| Formula | Space group | Case | Theory | Result |
|---|---|---|---|---|
| NbRhCo4 | F-43m | spins up-up-down-down | LDA | net magnetization 0.0 μB per atom |
| CoAu2Ga2 | P3m1 | - | PET-OMat-S (machine-learned potential) | average volume per atom 17 Å3/atom |
| UCuGa | P63/mmc | - | GGA-PBEsol | frequency of the lowest Γ-point optical mode (negative values denote imaginary frequencies) 56.19 1/cm |
| TaTiNb4Ge4 | P4/m | - | r²SCAN | average volume per atom 17 Å3/atom |
| CH6N4O4 | P2_1/c | under 4 GPa | HSE06+D3 | calculated VBM–CBM gap 3.5 eV |
| TiVS4 | P-3m1 | - | r²SCAN+D3(BJ)-ATM | average volume per atom 18 Å3/atom |
| WTiS2Se2 | P-6m2 | (0001) biaxial strain, ε_∥ = +2.4%, ε_⊥ = 0 | r²SCAN+D3(BJ) | strain energy 15.45 meV/atom; half-trace of the in-plane stress tensor (compression negative) 5.120 GPa |
| NaLi2AgI4 | Ama2 | - | GGA-PBEsol | m_h* (harmonic average over directions) 0.758 m₀; shear modulus (VRH average) 3.44 GPa; polycrystalline Young's modulus (Hill) 9.67 GPa; maximum zone-centre vibrational frequency of the computational cell 311.1 1/cm; configurational energy (I-42m ordering taken as zero) -0.885 meV/atom; VRH Poisson's ratio 0.405 |